Crystal; Symmetry; Theory; Powder SHG coefficient [pm/V]; max. d_SHG (all polarizations parallel) [pm/V]; Refraction index; Miller coefficient [pm/V]
LiInRh4O8; F-43m; r²SCAN; 14.4; 19.6; 2.694; 0.059